{"compound": "tetragonal SrTiO3", "space_group": "I4/mcm", "system": "Mg on Ti's site next to interstitial H, charge -1, atom: Sr with 1 H at 2.43 Å and 12 O at 2.57 to 3.00 Å, 2.4 Å from the defect", "method": "r2SCAN ΔSCF", "remark": "such values missed their lab check, which had only other elements", "Sr 3d core-level shift relative to the perfect crystal [eV]": -0.03, "initial-state Sr 3d binding-energy shift with respect to the pristine crystal [eV]": 0.01, "final-state term of the Sr 3d CLS (referenced to the defect-free bulk) [eV]": -0.04}
{"compound": "m-HfO₂", "system": "Sr-for-Hf substitution paired with a C-for-O substitution, charge -2, on the O site with 3 Hf at 2.04 to 2.14 Å, atom: Sr with 6 O at 2.28 to 2.65 Å and 1 C at 2.63 Å, part of the defect", "method": "PBEsol ΔSCF on r2SCAN geometries", "remark": "such values missed their lab check, which had only other elements", "Sr 3d core-level shift with respect to Sr_Hf in the -2 charge state [eV]": 0.75}